First-principles data

According to r2SCAN meta-GGA, FeAl15Ge16O48 in P312 has a bulk modulus of 145 GPa.